Calculated properties

glassy Se-Sb (27 at.% Sb, balance Se) was studied in r2SCAN+rVV10, where its gravimetric density equals 4.850 g/cm3, its ⟨CN⟩ equals 2.300 and its mean bond length equals 2.552 Å. The Mössbauer hyperfine parameters of 193Ir in Sc3Ir2Ga (P4/mmm) was studied in DFT (r2SCAN), where its Mössbauer quadrupole splitting of iridium equals -0.55 mm/s, its electric field gradient Vzz at Ir equals -3.59 ×10²¹ V/m² and its electric field gradient asymmetry η at the iridium nucleus equals 0.00. Mobile electrons in YCuS2 (P2_12_12_1) was studied in r2SCAN+SOC, where its maximum power factor divided by relaxation time at 600 K equals 28 ×10¹⁰ W/(m K² s) and its maximum power factor divided by relaxation time at 900 K equals 46 ×10¹⁰ W/(m K² s). Within r2SCAN+SOC, Nb2MnPt3 (Cmmm) is found to have a Mn orbital magnetic moment (spin quantization axis along c) of 0.025 μ_B, a Nb orbital moment for magnetization along the a axis of 0.015 μ_B and a Mn orbital moment for magnetization along the a axis of 0.023 μ_B. Within DFT (r2SCAN), perovskite NaOsO3 is found to have a magnitude of e²qQ/h at the Os site of 25.1 MHz and a highest ν_NQR(Os) of 13.8 MHz. A pair made of a vacant O site and a vacant O site in theta-alumina (C2/m) was studied in hybrid DFT (HSE06) (remark: v_O–v_O(+4) is lower with its parts further apart; v_O–v_O(+4) may not be converged; v_O–v_O(+3) is lower with its parts further apart), where its metastable (4+/3+) defect level above the top of the valence band equals 2.95 eV and its metastable (4+/3+) defect level below the bottom of the conduction band equals 3.62 eV. Ag2CdSnTe2Se2 (Fmm2) was studied in r2SCAN+rVV10, where its square root of the per-axis mean-square displacement (MSD) of Ag at 0 K equals 0.058 Å, its square root of the per-axis mean-square displacement (MSD) of Cd at 0 K equals 0.051 Å, its square root of the per-axis mean-square displacement (MSD) of Sn at 0 K equals 0.042 Å, its square root of the per-axis mean-square displacement (MSD) of Te at 0 K equals 0.045 Å and its square root of the per-axis mean-square displacement (MSD) of Se at 0 K equals 0.049 Å. A neutral vacant Ti site in tetragonal lead titanate (Ti-rich) was studied in DFT (r2SCAN) (remark: ends as Pb on Ti's site beside a vacancy of Pb), where its ΔEf equals 11.98 eV. Within r2SCAN with HSE06 band edges, a substitutional Si impurity at the vanadium site in Sr2BiV3O11 (P-1) (site 2i at 0.37 0.58 0.24, in the growth that favours it most) (remark: further charges may be stable) is found to have an energy of defect formation with the Fermi level at the gap centre of 0.65 eV. Within r2SCAN+SOC, MnPdZn2 (I4/mmm) is found to have a Mn orbital moment for magnetization along the a axis of 0.011 μ_B and a Mn orbital magnetic moment (spin quantization axis along c) of 0.011 μ_B. Gd on Sn's site in SnO (Pmn21) (in the growth that favours it most) was studied in r2SCAN+rVV10 with HSE06 band edges (remark: further charges may be stable), where its energy of defect formation with the Fermi level at the gap centre equals 2.05 eV. Within r2SCAN+SOC, MnFe (P4/mmm) is found to have a magnetocrystalline anisotropy constant of 0.67 MJ/m³, an E_MCA of 0.053 meV per magnetic atom, a magnetic anisotropy field HK of 1.5 T, a magnetic hardness parameter κ of 0.80 and an upper limit of the energy product of 263 kJ/m³. Within DFT (r2SCAN), Hf_Ni substitutional defect at the interface between NiSi(101) and Si(111) (0.97×10¹⁴ per cm²) (remark: another sort of site lies lower; an idealized interface; this method failed its lab check) is found to have a bulk-to-interface segregation energy ΔE_seg (NiSi bulk reference) of -2.34 eV and an n-type SBH modulation by the interfacial dopant, relative to the undoped contact of 0.08 eV. Within DFT (r2SCAN), the Mössbauer hyperfine parameters of 197Au in Ba6RhAgAu (P-31c) is found to have a Mössbauer quadrupole splitting of gold of -0.30 mm/s, an electric field gradient Vzz at Au of -2.80 ×10²¹ V/m² and an electric field gradient asymmetry η at the gold nucleus of 0.00. Within r2SCAN+rVV10, the 197Au Mössbauer spectrum of CeAuBr6 (C2/m) is found to have a Mössbauer quadrupole splitting of gold of 0.22 mm/s, an electric field gradient Vzz at Au of 2.06 ×10²¹ V/m² and an electric field gradient asymmetry η at the gold nucleus of 0.44. Within DFT (r2SCAN), Sr8PdGa2 (C2/m) is found to have a magnitude of e²qQ/h at the Ga site of 20.0 MHz and a highest ν_NQR(Ga) of 10.9 MHz. BaLaCuO4 (I4mm) was studied in DFT (r2SCAN), where its largest gap in the vibrational density of states (VDOS) equals 15 cm^-1. the a-Si0.6P0.4O2.2/single-layer WS2 heterojunction was studied in r2SCAN with hybrid band edges (remark: a learned potential made the glass; this method failed its lab check), where its conduction band discontinuity (barrier for electrons) equals 2.291 eV. Tl2ZrS3 (P21/m) was studied in HSE06+SOC, where its intrinsic carrier concentration at 600 K equals 1.9e+14 cm^-3. Within HSE06+SOC, beta-zirconium diiodide is found to have an intrinsic conductivity normalised by the relaxation time τ at 300 K of 1.5e-05 ×10¹⁸ per Ω m s. Ca4V2O9 (P-3c1) was studied in GW (G₀W₀@r2SCAN), where its calculated minimum direct energy gap equals 3.74 eV. Ta vacancy in LaTa3O9 (C2/m) (site 4i at 0.42 0 0.26) was studied in hybrid DFT (HSE06) (remark: further charges may be stable), where its (3+/2+) defect level above the top of the valence band equals 1.11 eV. Within DFT (r2SCAN), PbAlIO6 (P312) is found to have an rms thermal displacement of O atoms parallel to c at 298 K of 0.092 Å and an rms displacement of O perpendicular to c at 298 K of 0.081 Å. Ba2AuZn4Ge3 (P-4m2) was studied in DFT (r2SCAN), where its electric field gradient Vzz at Au equals 28.1 ×10²¹ V/m² and its electric field gradient asymmetry η at the gold nucleus equals 0.00. Within DFT (r2SCAN), La2Ir5AlB2 (P4/mbm) is found to have an electric field gradient Vzz at B of 0.17 ×10²¹ V/m², an electric field gradient asymmetry η at the boron nucleus of 0.40, a magnitude of e²qQ/h at the B site of 0.170 MHz and a highest ν_NQR(B) of 0.087 MHz. Within DD-RSH-CAM, As vacancy in Al4Sb3As (P-43m) is found to have a (3+/+) defect level above the top of the valence band of 0.15 eV and a (3+/+) defect level below the bottom of the conduction band of 1.33 eV. YPt4Au (F-43m) was studied in DFT (r2SCAN), where its electric field gradient Vzz at Pt equals -17.3 ×10²¹ V/m², its electric field gradient asymmetry η at the platinum nucleus equals 0.00 and its electric field gradient Vzz at Au equals 0.00 ×10²¹ V/m². MgZr4Co2In4 (P2/m) was studied in DFT (r2SCAN), where its electric field gradient Vzz at Mg equals -2.80 ×10²¹ V/m², its electric field gradient asymmetry η at the magnesium nucleus equals 0.41, its magnitude of e²qQ/h at the Mg site equals 13.5 MHz, its highest ν_NQR(Mg) equals 3.92 MHz, its electric field gradient Vzz at Co equals 7.64 ×10²¹ V/m² and its electric field gradient asymmetry η at the cobalt nucleus equals 0.51. HgZn(SeCN)4 (I-4) was studied in DFT (r2SCAN), where its electric field gradient Vzz at Hg equals 3.43 ×10²¹ V/m², its electric field gradient asymmetry η at the mercury nucleus equals 0.00, its magnitude of e²qQ/h at the Hg site equals 32.1 MHz and its highest ν_NQR(Hg) equals 16.1 MHz. Tl2HgGe2Cl6 (P-1) was studied in r2SCAN+rVV10, where its electric field gradient Vzz at Hg equals 9.47 ×10²¹ V/m², its electric field gradient asymmetry η at the mercury nucleus equals 0.88, its magnitude of e²qQ/h at the Hg site equals 88.6 MHz and its highest ν_NQR(Hg) equals 49.7 MHz. Within DFT (r2SCAN), post-perovskite Fe2O3 (Cmcm) is found to have a TC of 498 K and a mean-field critical temperature of 675 K. When Fe2O3 (γ) is measured, the Curie temperature is 600 °C (above the phase transition at 400 °C). Within r2SCAN+SOC, TaCrGaC (P-3m1) is found to have a magnetocrystalline anisotropy constant of -2.59 MJ/m³ and an E_MCA of -0.86 meV per magnetic atom.